Q: What does HSE give for CoCuW2P4 (cobalt copper tungsten phosphide) (No. 164)?
A: The energy of formation is -0.34 eV per atom.